Compound & Space group & Case & Theory & Remark & Result \\
\hline
Sr2Pd4P3 & No. 119 & - & r2SCAN meta-GGA & - & V/N 19.0 Å^3/atom \\
MnPd2Ga & P4/mmm & neutral Mn vacancy, 32-atom cell, from the pure elements & r2SCAN meta-GGA & - & defect formation energy 0.97 eV \\
Ta2NbW2Mo4 & C2/m & (100) surface, 19.3 Å film & PET-OMat-S (machine-learned potential) & - & E_surf 3.13 J/m2 \\
LiAg2SbSe4 & No. 82 & zinc incorporated on the silver sublattice (ZnAg) (site 2 of 2), 1/8 substitution & HSE06 hybrid DFT & - & calculated occupied-unoccupied gap 0.000 eV \\
In7As2Sb5 & No. 1 & neutral arsenic on the antimony site (AsSb) (site 3 of 5), 42-atom host supercell, chemical potentials taken from the elemental phases & MACE-MPA-0 (machine-learned potential) & - & defect formation energy -0.20 eV \\
NaMg2AlSe4(100) & No. 121 & 15.7 Å thick film & BLYP+D3 & - & electron affinity χ 3.42 eV \\
Ca2AgGa3Al4 & C222 & Ge substituting for Ga (4-fold site), 1 in 9 & DFT (PBEsol) & doubtful: it relaxed to a cell whose proportions differ from the given one's by over 8% & density of electronic states g(E) within roughly 0.4 eV on either side of the Fermi level 0.277 states/eV per atom \\
Sc5AuCu4 & No. 123 & - & HSE06 hybrid DFT & - & density of electronic states g(E) within roughly 0.2 eV on either side of the Fermi level 0.551 states/eV per atom \\
ScInO3 & R3 & Cd substituting for In (site 1 of 2), 1 in 8 & HSE06 hybrid DFT & - & substitutional energy 3.88 eV \\
IrAl3 & No. 194 & antimony incorporated on the iridium sublattice (SbIr), 5.56% Sb doping & EV93 & - & density of electronic states g(E) within roughly 0.4 eV on either side of the Fermi level 0.246 states/eV per atom \\
TaNbO5 & Cc & - & DFT (PBEsol) & - & calculated largest E_g near the Fermi energy 2.856 eV; calculated occupied-unoccupied gap 2.856 eV \\
BPSe4 & I-4 & (100) surface, 11.2 Å film & HSE06 hybrid DFT & - & E_surf 0.26 J/m2 \\
MgIrP & No. 14 & - & DFT (PBEsol) & without LO-TO splitting & maximum zone-center phonon frequency (no LO-TO splitting) 478 cm^-1 \\
Ti6PtNiSi8 & No. 6 & neutral titanium-site vacancy (VTi) (site 2 of 6), 32-atom host supercell, chemical potentials taken from the elemental phases & rev-vdW-DF2 & doubtful: it includes the strain energy of another functional's geometry & defect formation energy 2.57 eV \\
BaIr2BP & No. 107 & aluminum incorporated on the boron sublattice (AlB), 1/5 substitution & vdW-DF-C09 & doubtful: it includes the strain energy of another functional's geometry & substitutional energy -0.22 eV \\
CrB2 & P63/mmc & - & MS1 & - & density of electronic states g(E) within roughly 0.4 eV on either side of the Fermi level 0.337 states/eV per atom \\
Ba3Sr2In4 & No. 164 & potassium incorporated on the strontium sublattice (KSr), 1/8 substitution & DFT (PBEsol) & - & density of electronic states g(E) within roughly 0.4 eV on either side of the Fermi level 0.761 states/eV per atom \\
MgScZnIn & No. 216 & - & r2SCAN meta-GGA & - & density of electronic states g(E) within roughly 0.2 eV on either side of the Fermi level 0.344 states/eV per atom; average band velocity magnitude at E_F 5.697 10⁵ m/s \\
Cr2NiB2 & No. 127 & nitrogen incorporated on the boron sublattice (NB), 1/16 substitution & r2SCAN meta-GGA & doubtful & substitutional energy 2.09 eV \\
BeZnTe2(11-20) & No. 156 & 6.2 Å thick film & r2SCAN meta-GGA & - & E_surf 0.31 J/m2 \\
NdRhSi3 & No. 107 & - & LDA+U+SOC & - & density of electronic states g(E) within roughly 0.4 eV on either side of the Fermi level 0.316 states/eV per atom; maximum local spin moment 2.819 Bohr magnetons; magnitude of the largest atomic orbital magnetic moment 3.378 Bohr magnetons \\
Ta3W3Mo & No. 160 & vanadium incorporated on the molybdenum sublattice, 1/4 substitution & DFT (PBEsol) & - & substitutional energy 0.30 eV \\
FePt2 & No. 141 & - & r2SCAN meta-GGA & - & formation energy per atom -0.31 eV per atom \\
TiTaMo2 & No. 123 & neutral tantalum-site vacancy (VTa), 32-atom host supercell, chemical potentials taken from the elemental phases & PET-MAD-S 1.6 (machine-learned potential) & - & defect formation energy 4.41 eV \\
chalcopyrite CdGeP2 & No. 122 & sodium incorporated on the cadmium sublattice (NaCd), 1/10 substitution & HSE06 hybrid DFT & doubtful: it includes the strain energy of another functional's geometry & substitutional energy 1.42 eV \\
HfGe2 & No. 63 & neutral hafnium-site vacancy (VHf), supercell size: 30 atoms, chemical potential limit: Hf-rich & DFT (PBEsol) & - & defect formation energy 2.43 eV \\
Hf3CrAl3Ge2 & No. 157 & - & vdW-DF-cx & - & density of electronic states g(E) within roughly 0.4 eV on either side of the Fermi level 0.521 states/eV per atom \\
CoSi4 & P3121 & neutral Co vacancy, 30-atom cell & DFT-LDA & doubtful: the average over energy may be far from the value at the Fermi level itself, and can even change the other way & density of electronic states g(E) within roughly 0.4 eV on either side of the Fermi level 0.294 states/eV per atom \\
RuCuZn2 & No. 12 & neutral zinc on the copper site (ZnCu), periodic cell with 36 atoms & r2SCAN meta-GGA & - & density of electronic states g(E) within roughly 0.4 eV on either side of the Fermi level 0.530 states/eV per atom \\
YTiPt & No. 189 & - & DFT (PBEsol) & - & V/N 20.0 Å^3/atom \\
L10 NiFe & No. 123 & tungsten incorporated on the iron sublattice (WFe), 1/16 substitution & r2SCAN+rVV10 & - & substitutional energy 0.86 eV \\
Ti3MoCo2Si3 & Amm2 & (010) surface, 10.7 Å film & HSE06 hybrid DFT & - & vacuum work function 4.08 eV \\